DFT results

Hg3 S1 Te2 in Imm2, no. 44 by rev-vdW-DF2 => shear modulus (Hill average) 11.66 GPa, Young's modulus (Hill average) 31.90 GPa, Poisson's ratio (Hill average) 0.368, longitudinal speed of sound in a polycrystal 2.750 km/s, transverse speed of sound in a polycrystal 1.256 km/s, elastic Debye temperature 131.0 K
Mo1 Ta1 Ti1 W1 in P4mm, no. 99 by PET-OMat-S (machine-learned potential) => shear modulus (Hill average) 28.80 GPa, Young's modulus (Hill average) 82.35 GPa, elastic constant C11 266.4 GPa, elastic constant C12 159.6 GPa, elastic constant C13 160.3 GPa, elastic constant C33 264.2 GPa
Al1 In4 Sb5 in I4̄m2, no. 119 by DFT-PBEsol => shear modulus (Hill average) 22.01 GPa, Young's modulus (Hill average) 56.70 GPa, elastic constant C11 78.30 GPa, elastic constant C12 21.28 GPa, elastic constant C13 34.58 GPa, elastic constant C33 63.56 GPa
Ge8 Pb1 Si3 in P3m1, no. 156 by PET-OMAD-S (machine-learned potential) => shear modulus (Hill average) 35.96 GPa, Young's modulus (Hill average) 90.57 GPa, elastic constant C11 112.8 GPa, elastic constant C12 40.30 GPa, elastic constant C13 29.94 GPa, elastic constant C33 138.9 GPa
Cs₃AuO (cesium auride oxide) in Pm3̄m, no. 221 by DFT-PBEsol => shear modulus (Hill average) 6.69 GPa, Young's modulus (Hill average) 17.56 GPa, elastic constant C11 26.26 GPa, elastic constant C12 10.37 GPa, elastic constant C44 5.96 GPa, Poisson's ratio (Hill average) 0.313
Ag1 S2 Y1 in P3̄m1, no. 164 by PET-OMAD-S+D3(BJ) (machine-learned potential) => shear modulus (Hill average) 27.00 GPa, Young's modulus (Hill average) 72.73 GPa, elastic constant C11 126.4 GPa, elastic constant C12 56.15 GPa, elastic constant C13 51.45 GPa, elastic constant C33 143.3 GPa
Al1 Au6 Zr1 in P4/mmm, no. 123 by EAM (force field) (remark: doubtful: it relaxed to a cell whose proportions differ from the given one's by over 8%) => shear modulus (Hill average) 18.50 GPa, Young's modulus (Hill average) 52.90 GPa, elastic constant C11 134.2 GPa, elastic constant C12 118.1 GPa, elastic constant C13 120.9 GPa, elastic constant C33 141.2 GPa
Mg1 Sr4 Zn1 in P4/mmm, no. 123 by MACE-MPA-0 (machine-learned potential) => shear modulus (Hill average) 11.72 GPa, Young's modulus (Hill average) 28.95 GPa, elastic constant C11 36.35 GPa, elastic constant C12 6.58 GPa, elastic constant C13 12.88 GPa, elastic constant C33 26.59 GPa